First-principles data

DD-PBE0 on HSE06 geometries gives Nb on Hf's site next to interstitial N in monoclinic HfO2 in P21/c (charge +1, spin 1/2, about C1 symmetry, nucleus: O with 3 Hf at 2.05 to 2.08 Å and 1 O at 2.36 Å, 3.17 Å from the atom with the most spin) (remark: this charge is never the stable one) an a_iso(¹⁷O) of -9.91 MHz, an electron–nuclear dipolar coupling constant T for ¹⁷O (A∥ = A_iso + 2T) of -6.06 MHz, a ¹⁷O quadrupolar coupling constant C_Q of -1.21 MHz and a N↑ − N↓ in the atom's Voronoi cell of 0.033 electrons.